Simulation summary

Crystal; System; Theory; Remark; Substitution energy of W for Ni relative to solid W and ferromagnetic bulk Ni [eV]
Ni/Si-terminated NiSi(111) with one Ni atom 4.0 Å below the surface replaced by W; b < a < c setting; RPBE on rescaled rev-vdW-DF2 geometries; the same calculation in rev-vdW-DF2 missed its lab check on pure metals; 1.78